Calculated properties

Calculations on Co2Mn3O8 (Pmn2_1) (calculated at 300 K) with r²SCAN+U yield a median speed (heat carriers along the best direction) of 3.4 km/s and a median lifetime (heat carriers along the best direction) of 17 ps. With r²SCAN+rVV10, we obtain for BiInS3 (P2_1/m) (calculated at 300 K) a median speed (heat carriers along the best direction) of 1.3 km/s and a median lifetime (heat carriers along the best direction) of 7.9 ps. Calculations on KSmP2S6 (P2_1) (calculated at 600 K) with r2SCAN yield a median speed (heat carriers along the worst direction) of 1.2 km/s and a median lifetime (heat carriers along the worst direction) of 8.3 ps. With r2SCAN, we obtain for CeNF (P4/nmm) (calculated at 600 K) a median speed (heat carriers along the best direction) of 2.6 km/s and a median lifetime (heat carriers along the best direction) of 1.0 ps. With r2SCAN, we obtain for RbHoO2 (R-3m) (calculated at 300 K) a median speed (heat carriers along the best direction) of 1.9 km/s and a median lifetime (heat carriers along the best direction) of 8.7 ps. Calculations on RbCrSe2 (R3m) (calculated at 600 K) with r2SCAN yield a median speed (heat carriers along the worst direction) of 1.6 km/s and a median lifetime (heat carriers along the worst direction) of 5.5 ps. Calculations on YPaSe4 (C2/m) (at 600 K) with r²SCAN+rVV10 yield a median speed (heat carriers along the worst direction) of 1.2 km/s and a median lifetime (heat carriers along the worst direction) of 26 ps. With r²SCAN+rVV10, we obtain for MgPTe3 (C2/m) (calculated at 600 K) a median speed (heat carriers along the worst direction) of 1.2 km/s and a median lifetime (heat carriers along the worst direction) of 19 ps. Calculations on scandium(III) bromide (R-3) (calculated at 300 K) with r²SCAN+rVV10 yield a median speed (heat carriers along the worst direction) of 1.3 km/s and a median lifetime (heat carriers along the worst direction) of 12 ps. With r²SCAN+rVV10, we obtain for Mg2Ga2Se5 (P-3m1) (calculated at 300 K) a median speed (heat carriers along the best direction) of 1.7 km/s and a median lifetime (heat carriers along the best direction) of 14 ps. With r2SCAN, we obtain for Sr2YCu2AlO7 (Ima2) (calculated at 600 K) a median speed (heat carriers along the best direction) of 2.2 km/s and a median lifetime (heat carriers along the best direction) of 0.71 ps. Calculations on MnCr2Se6 (C2/m) (at 600 K) with r²SCAN+rVV10 yield a median speed (heat carriers along the best direction) of 1.8 km/s and a median lifetime (heat carriers along the best direction) of 8.2 ps. Calculations on YMoN3 (Ama2) (calculated at 600 K) with r2SCAN yield a median speed (heat carriers along the worst direction) of 2.5 km/s and a median lifetime (heat carriers along the worst direction) of 4.5 ps. Calculations on Mn2Se3S (Pm) (calculated at 600 K) with r²SCAN+rVV10 yield a median speed (heat carriers along the best direction) of 2.1 km/s and a median lifetime (heat carriers along the best direction) of 8.6 ps. Calculations on yttrium(III) nitride (P6_3/mmc) (calculated at 600 K) with r2SCAN yield a median speed (heat carriers along the worst direction) of 2.7 km/s and a median lifetime (heat carriers along the worst direction) of 14 ps. Calculations on PdSe6Br2 (P-1) (calculated at 600 K) with r²SCAN+rVV10 yield a median speed (heat carriers along the best direction) of 1.6 km/s and a median lifetime (heat carriers along the best direction) of 3.2 ps. Calculations on Sr2MnHfS5 (Cmc2_1) (calculated at 600 K) with r2SCAN yield a median speed (heat carriers along the best direction) of 1.5 km/s and a median lifetime (heat carriers along the best direction) of 2.1 ps. With r2SCAN, we obtain for BaBiO(BO3) (Pnma) (calculated at 300 K) a median speed (heat carriers along the best direction) of 1.6 km/s and a median lifetime (heat carriers along the best direction) of 8.2 ps. Calculations on ScSeS (C2/m) (calculated at 600 K) with r2SCAN yield a median speed (heat carriers along the best direction) of 2.2 km/s and a median lifetime (heat carriers along the best direction) of 5.0 ps. With r2SCAN, we obtain for ditungsten nitride (P6_3/mmc) (calculated at 600 K) a median speed (heat carriers along the best direction) of 1.7 km/s and a median lifetime (heat carriers along the best direction) of 23 ps. With r²SCAN+rVV10, we obtain for Y2SiCl2 (P-3m1) (at 600 K) a median speed (heat carriers along the worst direction) of 1.1 km/s and a median lifetime (heat carriers along the worst direction) of 20 ps. Calculations on BaAs2O6 (P6_3/mcm) (calculated at 600 K) with r2SCAN yield a median speed (heat carriers along the worst direction) of 2.2 km/s and a median lifetime (heat carriers along the worst direction) of 9.0 ps. Calculations on vanadium(IV) carbonate (P2_1/c) (calculated at 600 K) with r²SCAN+U yield a median speed (heat carriers along the best direction) of 2.9 km/s and a median lifetime (heat carriers along the best direction) of 1.2 ps. With r2SCAN, we obtain for Na2Cu2ZrS4 (C2/m) (at 300 K) a median speed (heat carriers along the best direction) of 2.2 km/s and a median lifetime (heat carriers along the best direction) of 3.2 ps.